First-principles data

Compound	System	Theory	Remark	Electron affinity [eV]
SnSSe	two-dimensional crystal	DFT (PBEsol)	doubtful	5.39
WMoO6	sheet, +2% uniaxial strain in its plane, at right angles to a shortest lattice vector, other dimensions held	DFT (PBE)	doubtful	7.25
ordered W₀.₂₅Mo₀.₇₅S₂	two-dimensional crystal, +4.5% uniaxial strain along a shortest lattice vector, other dimensions held	DFT (PBE)	-	4.56
GeBi₂Te₄	two-dimensional crystal, +1% biaxial strain in its plane	DFT (PBE)	-	4.29
SiF₄	two-dimensional crystal	r²SCAN+SOC	-	2.90
CdSn₃O₄ (cadmium tin oxide)	two-dimensional crystal	DFT (PBEsol)	doubtful	3.66
ordered InTe₀.₂₅S₀.₇₅	two-dimensional crystal, +1% biaxial strain in its plane	DFT (PBE)	doubtful	3.87
ordered MoSe₀.₅S₁.₅	two-dimensional crystal, +0.8% biaxial strain in its plane	HSE06@PBE	-	3.89
HfPtS₄ (hafnium platinum sulfide)	two-dimensional crystal, +1% biaxial strain in its plane	RPBE	-	5.21
GeCrTe₃	two-dimensional crystal	rSCAN	-	4.61
MoTe₂ (molybdenum telluride)	two-dimensional crystal, +1.5% uniaxial strain in its plane, at right angles to a shortest lattice vector	DFT (PBEsol)	-	3.74
Bi2InSbTe6	sheet	hybrid DFT (HSE06)	doubtful: the step to a band edge, which was taken from another method's bands, may not hold here	4.44
HgSbSeS₂	two-dimensional crystal, +3.2% biaxial strain in its plane	HSE06@PBE	-	4.53
Bi₃SbS₃Te₃	two-dimensional crystal	DFT (PBE)	doubtful	4.86
HSnPO3	sheet	DFT (PBEsol)	-	2.03
CrMoO6	sheet	DFT (PBEsol)	doubtful	7.50
BiSbSe₂Te	two-dimensional crystal	PBE+D3(BJ)	-	4.81
GaTe (gallium telluride)	two-dimensional crystal	DFT (PBEsol)	-	3.82
As₂Te₃	two-dimensional crystal, +4.8% biaxial strain in its plane	HSE06@PBE	-	4.64
MnPS₃	two-dimensional crystal	DFT (r2SCAN)	not the ground state	4.86
GaSe (gallium selenide)	two-dimensional crystal, +1.2% biaxial strain in its plane	DFT (PBEsol)	-	3.99
ZrNCl	two-dimensional crystal	HSE06@PBE	-	4.16
ordered PbS₀.₅Se₀.₅	two-dimensional crystal, -1.5% biaxial strain in its plane	DFT (PBEsol)	doubtful	3.04
Sb₂SeTe₂	two-dimensional crystal	DFT (PBEsol)	doubtful	4.15